Simulation summary

Compound  Space group  Case  Method  Remark  Energy of substitution [eV]
TaIr  Pmma  In substituting for Ta (site 1 of 2), 1 in 12  HSE06 hybrid DFT  doubtful: it includes the strain energy of another functional's geometry  1.22
barium hexafluororhodate(IV)  R-3m  Cl_F center, 1 in 18  DFT (PBEsol)  -  1.90
K2BC3N3  Fdd2  P substituting for N (5-fold site), 1 in 12  HSE06 hybrid DFT  -  2.01
ordered Hf0.5Zr0.5SnSe4  P3m1  S_Se center (site 7 of 8), 1 in 32  HSE06+D3(BJ)  doubtful: it includes the strain energy of another functional's geometry  -0.44
WMoS2Se2  -  As substituting for S (next to 2 Mo and 1 W) in a sheet, 1 in 12  r2SCAN meta-GGA  -  2.21
1T-titanium disulfide  -  Br_S center, 1 in 18  rVV10  -  -0.39
Pd3Tl2Se2  R-3m  S substituting for Se, 1 in 8  PET-MAD-S 1.6 (machine-learned potential)  -  -0.10
NiBF5  C2/c  O substituting for F (site 1 of 3), 1 in 20  r2SCAN+rVV10  not the ground state  2.87
Y3Sc2InN6  C2/m  Hf substituting for Y (site 1 of 2), 1 in 9  DFT (PBEsol)  -  -0.85
CaIn5Zn  P4/mmm  Pb_In center (12-fold site), 1 in 20  SG4  doubtful: it includes the strain energy of another functional's geometry  0.01
delafossite LaCuO2  R-3m  Fe substituting for Cu, 1 in 8  DFT (PBEsol)  -  0.76
Nb2S8SnTi  C2  Bi_Sn center, 1 in 4  PET-OMAD-S (machine-learned potential)  doubtful: it includes the strain energy of another functional's geometry  0.65
RhSnZr  P-62c  Pb_Sn center, 1 in 12  DFT (PBEsol)  -  0.97
ordered Cd0.25Zn0.75S0.75Se0.25  Pma2  Cu_Cd center, 1 in 4  HSE06 hybrid DFT  doubtful: it includes the strain energy of another functional's geometry  1.84
Hf2N3Y  C2/m  B_N center (site 1 of 2), 1 in 15  DFT (PBEsol)  doubtful  2.85
Mg8YZn4  I4/mmm  Cd substituting for Mg (14-fold site), 1 in 32  HSE06 hybrid DFT  -  -0.14
CoMnPtTi  F-43m  Nb_Ti center, 1 in 8  optPBE-vdW  doubtful: it includes the strain energy of another functional's geometry  0.99
alpha-NiMoO4  C2/m  W substituting for Mo (site 1 of 2), 1 in 4  DFT (PBEsol)  -  -0.64
pyrite platinum pernitride  -  Br_Pt center, 1 in 8  DFT (PBEsol)  -  5.75
Al2Cu2IrPtTi2  P-4m2  Si_Al center, 1 in 8  DFT (PBEsol)  -  0.35
C3MoTi2  Pnma  Ta_Ti center (site 1 of 2), 1 in 16  PET-OMAD-S (machine-learned potential)  -  0.60
ordered Cd0.5Zn0.5O  Cmmm  In_Cd center, 1 in 8  DFT (PBEsol)  -  -0.90
delafossite CoO2Pd  -  C_O center, 1 in 14  HSE06 hybrid DFT  -  5.56
AlO6Sc3  C2/m  Ti_Sc center (5-fold site), 1 in 12  DFT (PBEsol)  -  2.19